Ba24ZrMo7O48 (P1) | r2SCAN | density 6.13 g/cm³ | energy above competing phases 28 meV/atom | cohesive energy 5.69 eV/atom
rhombohedral Bi6O8S (#148) | r2SCAN | density 8.37 g/cm³ | cohesive energy 3.80 eV/atom
trigonal Al2GeTe (#164) | r2SCAN+rVV10 | density 3.84 g/cm³ | energy above competing phases 112 meV/atom | cohesive energy 3.65 eV/atom
monoclinic AgSbSe3 (#12) | r2SCAN+rVV10 | density 5.80 g/cm³ | energy above competing phases 59 meV/atom | cohesive energy 2.95 eV/atom | states at Fermi level 0.57 per eV per atom
cubic NiBi3 (#204) | r2SCAN+rVV10 | density 10.52 g/cm³ | energy above competing phases 15 meV/atom | cohesive energy 3.12 eV/atom | states at Fermi level 0.61 per eV per atom; vs experiment: NiBi3 (Pnma): density = 10.9 g/cm³ (single crystal, X-ray density, X-ray diffraction)
CoNi7Si8 (Pm) | r2SCAN | density 6.09 g/cm³ | energy above competing phases 0 meV/atom | cohesive energy 5.13 eV/atom | states at Fermi level 0.26 per eV per atom
monoclinic Ni2ZnB (#12) | r2SCAN+rVV10 | density 8.23 g/cm³ | energy above competing phases 2 meV/atom | cohesive energy 4.74 eV/atom | states at Fermi level 0.34 per eV per atom
tetragonal La15Ni20P20O10N (#87), no spin | r2SCAN | density 6.32 g/cm³ | cohesive energy 5.52 eV/atom | states at Fermi level 0.367 per eV per atom
Sr7CaAl16Si16O64 (P-3) | r2SCAN | density 3.01 g/cm³ | energy above competing phases 8 meV/atom | cohesive energy 6.42 eV/atom
monoclinic CsCu2Se3 (#12) | r2SCAN+rVV10 | density 5.06 g/cm³ | energy above competing phases 189 meV/atom | cohesive energy 3.25 eV/atom
cubic ordered Mg0.25Cd0.75Pd3 (#229) | r2SCAN | density 10.82 g/cm³ | energy above competing phases 21 meV/atom | cohesive energy 3.70 eV/atom | states at Fermi level 0.93 per eV per atom
cubic Mo24ZnSi7 (#204) | r2SCAN | density 9.11 g/cm³ | energy above competing phases -4 meV/atom | cohesive energy 5.59 eV/atom | states at Fermi level 0.44 per eV per atom
orthorhombic HfIrCu (#63) | r2SCAN | density 15.02 g/cm³ | energy above competing phases 28 meV/atom | cohesive energy 6.49 eV/atom | states at Fermi level 0.58 per eV per atom
tetragonal Ru5In2Ga9 (#139) | r2SCAN | density 8.95 g/cm³ | energy above competing phases 227 meV/atom | cohesive energy 4.04 eV/atom | states at Fermi level 0.24 per eV per atom
trigonal CsCu3O2 (#164) | r2SCAN+rVV10 | density 4.88 g/cm³ | energy above competing phases 6 meV/atom | cohesive energy 3.96 eV/atom
corundum-type In2O3 | r2SCAN+rVV10 | density 7.29 g/cm³ | energy above competing phases 16 meV/atom | cohesive energy 4.66 eV/atom; vs experiment: density = 7.31 g/cm³ (corundum type, calculated from cell); In2O3 (Ia-3): cohesive energy = 4.46 eV per atom (heats of formation)